With MACE-MPA-0 (machine-learned potential), we obtain for Ge5Si10C (space group P3m1) a minimum optical phonon frequency ω_min at the Γ point (imaginary modes negative) of 38.20 cm⁻¹. With PBEsol, we obtain for LaBiO4 (space group C2/c) a minimum optical phonon frequency ω_min at the Γ point (imaginary modes negative) of 92.28 cm⁻¹. With GFN1-xTB (tight binding), we obtain for Zr2TiSe6 (space group P-31m) (remark: doubtful: it relaxed to a cell whose proportions differ from the given one's by over 8%) a minimum optical phonon frequency ω_min at the Γ point (imaginary modes negative) of 68.00 cm⁻¹. With PBEsol, we obtain for Ti4CdSiC2 (space group P-6m2, hexagonal) a minimum optical phonon frequency ω_min at the Γ point (imaginary modes negative) of 80.32 cm⁻¹.